First-principles data

With r2SCAN+rVV10, fully quasi-harmonic, we obtain for sodium hydroxide (NaOH) (space group Pbcm, #57) a mean linear thermal expansion at 300 K in the full quasi-harmonic approximation by r2SCAN of 50.2 10⁻⁶/K.